{"formula": "monoclinic RbTaOI2Br2", "sg": "#5", "xc": "HSE06+D3(BJ)", "transverse wave speed cT in a polycrystalline solid [km s⁻¹]": 1.645, "Debye temperature from elastic constants [K]": 175.1}
{"formula": "K2Li4BiAs", "sg": "Pmm2", "xc": "MACE-MPA-0+D3(BJ) (machine-learned potential)", "transverse wave speed cT in a polycrystalline solid [km s⁻¹]": 2.028, "Debye temperature from elastic constants [K]": 230.7}
{"formula": "SbInO3", "sg": "Pnma", "xc": "DFT-PBEsol", "transverse wave speed cT in a polycrystalline solid [km s⁻¹]": 2.787, "Debye temperature from elastic constants [K]": 391.4}
{"formula": "monoclinic Rb2Li3I5", "sg": "#12", "xc": "DFT-PBEsol", "transverse wave speed cT in a polycrystalline solid [km s⁻¹]": 1.268, "Debye temperature from elastic constants [K]": 128.6}
{"formula": "orthorhombic Al2SSe2", "sg": "#44", "xc": "DFT-PBEsol", "transverse wave speed cT in a polycrystalline solid [km s⁻¹]": 2.428, "Debye temperature from elastic constants [K]": 279.0}
{"formula": "monoclinic PbSn2ZnS4", "sg": "#8", "xc": "hybrid DFT (HSE06)", "transverse wave speed cT in a polycrystalline solid [km s⁻¹]": 1.680, "Debye temperature from elastic constants [K]": 188.3}
{"formula": "orthorhombic Cd2AlPN4", "sg": "#31", "xc": "DFT-PBEsol", "transverse wave speed cT in a polycrystalline solid [km s⁻¹]": 3.572, "Debye temperature from elastic constants [K]": 519.8}
{"formula": "Sr2LaTaO6", "sg": "C2/m", "xc": "DFT-PBEsol", "transverse wave speed cT in a polycrystalline solid [km s⁻¹]": 2.700, "Debye temperature from elastic constants [K]": 366.5}
{"formula": "Ir10NiPt", "sg": "I4/mmm", "xc": "SevenNet-0 (machine-learned potential)", "transverse wave speed cT in a polycrystalline solid [km s⁻¹]": 1.807, "Debye temperature from elastic constants [K]": 250.2}
{"formula": "monoclinic SnPbSi4C2Ge4", "sg": "#8", "xc": "SevenNet-0 (machine-learned potential)", "transverse wave speed cT in a polycrystalline solid [km s⁻¹]": 2.116, "Debye temperature from elastic constants [K]": 258.2}
{"formula": "In2Al3P4Sb", "sg": "R3m", "xc": "DFT-PBEsol", "transverse wave speed cT in a polycrystalline solid [km s⁻¹]": 3.044, "Debye temperature from elastic constants [K]": 350.1}
{"formula": "tetragonal La2TaNb3Ru6", "sg": "#107", "xc": "DFT-PBEsol", "transverse wave speed cT in a polycrystalline solid [km s⁻¹]": 2.339, "Debye temperature from elastic constants [K]": 300.5}
{"formula": "monoclinic K3RbLi2Bi2", "sg": "#6", "xc": "DFT-PBEsol", "transverse wave speed cT in a polycrystalline solid [km s⁻¹]": 1.469, "Debye temperature from elastic constants [K]": 145.5}
{"formula": "Cs2TiIBr4Cl", "sg": "I4mm", "xc": "PET-OMAD-S+D3(BJ) (machine-learned potential)", "transverse wave speed cT in a polycrystalline solid [km s⁻¹]": 1.438, "Debye temperature from elastic constants [K]": 151.3}
{"formula": "monoclinic In4PAs3", "sg": "#6", "xc": "DFT (r2SCAN)", "transverse wave speed cT in a polycrystalline solid [km s⁻¹]": 2.365, "Debye temperature from elastic constants [K]": 259.2}
{"formula": "monoclinic KNa3Cu2As2", "sg": "#6", "xc": "PET-OMat-S (machine-learned potential)", "transverse wave speed cT in a polycrystalline solid [km s⁻¹]": 2.008, "Debye temperature from elastic constants [K]": 233.6}